Simulation summary

Task: estimate the r2SCAN meta-GGA result for an In atom (bonded to 6 O; 3.37 Å from the defect) at interstitial H (charge -1; as a hydroxyl; nearest metals Zn at 2.3 Å, Zn at 2.4 Å, Ga at 2.7 Å, Zn at 2.9 Å and Ga at 3.0 Å) in In-Ga-Zn oxide (amorphous, 2:1:3 metal atomic ratio) (remark: such values missed their lab check, which had only other elements; a learned potential made the glass; it may ionize in a larger cell; metals trap two of the electrons, and in HSE06 such forms are almost never as stable as charge +1).
Answer: quadrupole coupling constant C_Q of ¹¹⁵In -210 MHz and EFG asymmetry parameter η 0.42

Q: What does r2SCAN meta-GGA give for an O vacancy with one H 2.2 Å away (charge 0; as H on metal; the missing O was bonded to 2 Ga and 1 Zn; the metals nearest to the vacant site are Ga at 1.9 Å, Zn at 2.5 Å, Ga at 2.7 Å, Zn at 3.1 Å and Zn at 3.2 Å) in In-Ga-Zn oxide (amorphous, 1:1:2 metal atomic ratio) (remark: not checked against measurements; a learned potential made the glass; this form is never the stable one in HSE06)?
A: The standard deviation of the full EPR spectrum due to In, Ga and H hyperfine splittings is 83.1 mT, the residual In, Ga and H hyperfine-induced ESR width without the dominant nucleus (SD of the full spectrum about its centre) is 5.8 mT and the PR_spin (fraction of cell, ≈160 atoms) is 0.030.

Task: estimate the LAK + Landauer transport result for Zn at the (11-24)[1-100] symmetric tilt boundary in hexagonal close-packed Ru (substituting for Ru, 1.55 solute atoms per nm²) (remark: the same calculation in r2SCAN missed its lab check on pure metals' clean boundaries; may not be converged).
Answer: added area-specific resistance vs. the undoped boundary -0.061 fΩ m², area-normalized resistance 0.688 fΩ m², average electron reflection coefficient 54.9 % and G/A (Landauer) 0.7974 ×10¹⁵ S/m²

Task: estimate the optB86b-vdW result for a bilayer of GaSe-type GaInS2 (S-Ga-In-S from the bottom) on HfSe2 in AbC AbbA stacking (sites lettered from the bottom, anions in capitals, strained to a common lattice) (remark: not checked against measurements).
Answer: potential step ΔV (upper minus lower vacuum) -344.2 mV, interlayer C-mode frequency (rigid-layer approximation) 16.6 cm-1 and rigid-layer breathing mode frequency 27.9 cm-1

Q: What does PBEsol (partly with r²SCAN force constants) + T-matrix and Boltzmann transport give for Fe in an interstitial position in sapphire (alumina) (neutral, 2 unpaired electrons, 1e20 defects/cm³, averaged over directions) (remark: the same calculation in r2SCAN missed its lab check; leaves out scattering by the defect's spin or reorientation; may not be converged in the phonon mesh)?
A: The κ_lat at 300 K with boundary scattering (L = 20 nm) is 9.95 W/(m·K), the κ_lat at 300 K with boundary scattering (L = 100 nm) is 14.6 W/(m·K) and the κ_lat at 300 K with boundary scattering (L = 1000 nm) is 20.2 W/(m·K).

Task: estimate the DFT (PBEsol) result for a lone Ag adatom at a square-microfaceted A step on Rh(111) (remark: the same calculation in r2SCAN+rVV10 missed its lab check on barriers).
Answer: terrace hopping barrier, upper terrace 0.090 eV, activation energy for adatom hopping along the foot of the step 0.326 eV, step-edge crossing barrier for a downward hop, referenced to the adatom at the upper edge 0.386 eV and additional step-edge barrier for hopping down, taken as descent saddle energy minus terrace saddle energy 0.312 eV

Q: What does r²SCAN on r²SCAN+rVV10 geometries give for a Cl atom (in BCl2; bonded to B; one of 2 alike) of reacted BCl3 (split into BCl2 (on Si) and Cl (on Si)) on bare Si(111), with adatoms and rest atoms (2×2) (coverage 0.65 per nm²) (remark: the real surface's full reconstruction is left out; other products may be lower)?
A: The Bader effective charge of chlorine in the ground state is -0.71 e.

Q: What does transition-state theory on HSE06//r²SCAN+rVV10 with r²SCAN+rVV10's prefactor give for a single Ni adatom on the bare wurtzite ZnO(10-10) surface (remark: the same calculation in r2SCAN+rVV10 missed its lab check on barriers; the adatom is metastable, as it's lower once it enters or rearranges the surface)?
A: The hop frequency per pathway in the easiest direction at 25 °C is 7.8e+08 s⁻¹, the hop frequency per pathway in the easiest direction at 100 °C is 4.4e+09 s⁻¹, the hop frequency per pathway in the easiest direction at 250 °C is 3.1e+10 s⁻¹ and the hop frequency per pathway in the easiest direction at 400 °C is 9.3e+10 s⁻¹.

Task: estimate the r2SCAN meta-GGA result for a defect pair of S replacing N and the Ga vacancy in hexagonal gallium nitride (net spin 2 μB at charge 0 and 1 μB at charge -1) (remark: such values missed their lab check).
Answer: energy released on relaxing charge state 0 from the equilibrium geometry of charge state -1 to its own 0.40 eV, Huang–Rhys factor in charge state 0, starting from the geometry of charge state -1 8.8, effective vibrational quantum ħΩ at charge 0 along the generalized coordinate Q between charge states 0 and -1 35 meV, energy released on relaxing charge state -1 from the equilibrium geometry of charge state 0 to its own 0.42 eV, Huang–Rhys factor in charge state -1, starting from the geometry of charge state 0 8.9 and effective vibrational quantum ħΩ at charge -1 along the generalized coordinate Q between charge states 0 and -1 38 meV

Task: estimate the r²SCAN + T-matrix and Boltzmann transport result for Y on a lattice site in cubic diamond (carbon) (charge +1, no free-carrier scattering, 1e20 defects/cm³) (remark: this method missed its lab check on dopants that give free carriers; rough, as its electronic state depends on the k-points; rough, as a distortion around the defect is nearly unstable; its structure depends on the supercell's size).
Answer: average defect scattering rate of 4 THz phonons from the force-constant difference alone 940 ns⁻¹, average defect scattering rate of 6 THz phonons from the force-constant difference alone 24 ns⁻¹, average defect scattering rate of 8 THz phonons from the force-constant difference alone 17 ns⁻¹, average defect scattering rate of 12 THz phonons from the force-constant difference alone 62 ns⁻¹, average defect scattering rate of 16 THz phonons from the force-constant difference alone 190 ns⁻¹ and average defect scattering rate of 24 THz phonons from the force-constant difference alone 150 ns⁻¹

Q: What does r²SCAN-D4/SMD//B3LYP-D4 give for the cleavage of the Si–Si bond in the Si cluster model SiF3-SiH3 by aqueous NH2O⁻ (3 further explicit waters, etchant at 1 mol/L, associative path) (remark: this method missed its lab check)?
A: The free energy ΔG at 25 °C of transition state 4 (formation of the Si-O bond) relative to the free reactants is -44.0 kJ mol⁻¹, the free energy ΔG of the fourth reaction intermediate referenced to infinitely separated reactants (adduct, 25 °C) is -58.5 kJ mol⁻¹, the Gibbs energy of the fifth transition state relative to the separated reactants (Si-Si breaks, 25 °C) is -35.8 kJ/mol, the Gibbs energy of the fifth intermediate relative to the separated reactants (with the bond broken and a new group on the center, 25 °C) is -58.0 kJ/mol, the Gibbs energy of the sixth transition state relative to the separated reactants, H transfer, 25 °C is -63.0 kJ mol⁻¹ and the Gibbs free energy of the product complex relative to the separated reactants at 25 °C is -167.5 kJ mol⁻¹.

Q: What does RPBE ΔSCF on r²SCAN+rVV10 geometries give for a Ti atom (in C6H18N3Ti; bonded to 3 N, and to 2 Co of the surface) of the adsorbed product of the step Ti(NMe2)4 → Ti(NMe2)3* + NMe2* on bare Co(0001) (coverage 1.19 per nm²) (remark: not checked against measurements; the product may have lower forms; less sure for a transition metal in a compound)?
A: The core-level Ti 2p3/2 binding-energy shift (relative to Ti bonded to 4 N in gaseous Ti(NMe2)4, after adding the adsorbate-free surface's work function) is -0.88 eV.

Task: estimate the DFT (PBEsol) result for the band of the O-H stretch of hydrogen-bonded OH bonded to Si (the higher in wavenumber of 2 such; one mode per cell) at the reacting site after the step Si-O-H* + HfCl4 → Si-O-HfCl3* + HCl (earlier: SiCl4 binds at O-H and loses Cl as HCl, then H2O replaces the grafted group's Cl with OH, releasing HCl (three times)) on α-cristobalite SiO2(101) with 4.9 single silanols per nm² (1.6 nm² cell) (remark: the product may have lower forms).
Answer: mean internuclear distance r of the bonds taking part in the stretch 0.998 Å

Q: What does BEEF-vdW + harmonic transition-state theory on rescaled rev-vdW-DF2 geometries and vibrations give for fluorine ingress at the (111) face of palladium (the most weakly bound atom of an adsorbed layer of 5.0 F atoms/nm² (3 per cell), with the others left on the surface, from its most stable site on the surface to that 2.15 to 4.3 Å deep) (remark: not checked against measurements; the saddle leads to a state with a displaced host atom)?
A: The log10 of the rate coefficient in 1/s at 200 °C is -16.9, the log10 of the rate coefficient in 1/s at 300 °C is -11.8 and the log10 of the rate coefficient in 1/s at 400 °C is -8.2.

Task: estimate the DFT (PBEsol) result for the band of the O-H stretch of OH bonded to Ge (one mode per cell) at the reacting site after the step O-H* + HfCl4 → O-HfCl3* + HCl on OH/H-terminated Ge(100)-(2×1) (one of each per dimer, all OH on the same side of the dimer row) (1.3 nm² cell) (remark: the product may have lower forms).
Answer: mean internuclear distance r of the bonds taking part in the stretch 0.975 Å

Task: estimate the RPBE on rescaled r²SCAN geometries result for an additional Cl atom in a-Al60Ti40 (in one cell, at the highest saddle of the easiest endless path, with nearby atoms Ti 2.26, Al 2.29, Ti 2.33, Ti 2.34 Å away, without zero-point energy) (remark: not checked against measurements; for H in metallic glasses such barriers are mostly above the measured ones; a learned potential made the glass).
Answer: permeability activation energy E_Φ per atom referenced to Cl2(g) 1.60 eV